DFT results

Pd2AgCu3 (P4/mmm), (101) surface, 8.5 Å film by r²SCAN+rVV10+SOC => specific surface energy 2.0 J m-2
Ba2IrNiZn6 (R-3m), (11-20) surface, 6.6 Å film by DFT-PBEsol => work function Φ 3.4 eV
In2AlBSb4 (P1), neutral In vacancy (site 1 of 2), 32-atom cell, from the pure elements by r²SCAN+SOC (remark: doubtful: it includes the strain energy of another functional's geometry) => formation enthalpy 1.5 eV
Ag3Cu4 (R3, rhombohedral), Fe-for-Cu substitution (site 1 of 2), 1 out of 16 by SevenNet-l3i5 (machine-learned potential) => substitution energy 0.7 eV
Cr2InCl6 (P-31m, trigonal), (10-11) surface, 12.7 Å thick film by DFT-HSE06 => largest local spin magnetic moment μ_spin 3.561 μB
TiSiC2 (Pmc21), Sc substituting for Ti, 1 in 8 by r²SCAN+rVV10 => substitution energy 0.9 eV
HfVGe (P4/nmm, tetragonal), (001) surface, 21.6 Å thick film by WC => work function Φ 3.0 eV
HfTi6SiC4 (P-6m2, hexagonal), Zr-for-Ti substitution (site 2 of 3), 1 out of 24 by HSEsol => electronic density of states near the Fermi level (within about 0.4 eV) 0.308 states/eV per atom
LaIrZn, (11-20) slab, thickness ≈ 11 Å, Ru substituted for the outermost Ir by N12 => work function Φ 2.9 eV
In5AlP2As4 (P3m1, trigonal), Ti-for-In substitution (site 2 of 5), with 5% titanium by DFT-PBEsol (remark: doubtful: the moment doesn't fit the electron count, so bands are partly filled on this k-mesh) => M_tot per cell 0.778 μB, largest local spin magnetic moment μ_spin 0.545 μB
AmOCl (P4/nmm, tetragonal), neutral O-site vacancy, cell size N_atoms = 24 by DFT-r2SCAN (remark: doubtful) => electronic density of states near the Fermi level (within about 0.4 eV) 0.864 states/eV per atom, spin polarization near the Fermi level 100 %
HfZrTiS4Se2 (Cm) by DFT (LDA) => theoretical band-gap energy 0.2 eV
TiNb2Cu (P4mm, tetragonal), (110) surface, 9.2 Å thick film by DFT-PBEsol => specific surface energy 2.2 J m-2
IrCu3 (R-3m, rhombohedral), (11-20) surface, 7.8 Å thick film by DFT-HSE06 => work function Φ 4.4 eV
CrAsSe (Pca2_1, orthorhombic), neutral native As interstitial, cell size N_atoms = 24 by DFT-r2SCAN (remark: doubtful: the moment doesn't fit the electron count, so bands are partly filled on this k-mesh) => theoretical energy gap between occupied and unoccupied states 0.000 eV
orthorhombic Cu2CdGeSe4 by PBE0 => theoretical energy gap between occupied and unoccupied states 1.579 eV
W2MoN3 (P-6m2, hexagonal), neutral native N interstitial, cell size N_atoms = 24 by WC => electronic density of states near the Fermi level (within about 0.4 eV) 0.402 states/eV per atom
Ag2ZnIn (I4/mmm), (100) surface, 8.3 Å film by DFT-r2SCAN => work function Φ 4.3 eV
Pd2Au2Bi, (100) slab, roughly 14 angstroms thick, using the ordered phase's crystallographic axes, outermost gold atoms replaced by platinum by HSE12 (remark: doubtful: the cells may differ in a second way, such as a distortion that only some of them made, so their differences needn't come from the stated change) => work function Φ 4.5 eV
Sr3Ca4Zn (P4/mmm, tetragonal), (110) surface, 5.5 Å thick film by DFT-PBEsol => work function Φ 2.6 eV
FrRbK2Br2Cl2 (P2/m) by LAK (remark: doubtful: it includes the strain energy of another functional's geometry) => enthalpy of formation -2.2 eV per atom
Zr2PdCu3In2 (P-4m2), neutral Pd vacancy, 32-atom cell by DFT-r2SCAN => electronic density of states near the Fermi level (within about 0.4 eV) 0.294 states/eV per atom
Fe2Pt2Ni5, (100) slab, roughly 12 angstroms thick, using the ordered phase's crystallographic axes, outermost nickel atoms replaced by cobalt by DFT-HSE06 => theoretical band-gap energy 0.0 eV
ScPd6PbGe (P-6) by DFT-r2SCAN => volume per atom 17 Å^3/atom